crystal	space group	case	functional	orientationally averaged effective hole mass (harmonic average) [m_e]	median of the optical transition energies [eV]	elastic strain energy [meV per atom]	mean in-plane stress (negative in compression) [GPa]
HgCd3S4	Amm2	biaxially strained by -0.75% in the (010) plane	r²SCAN	0.314	5.636	0.840	-0.589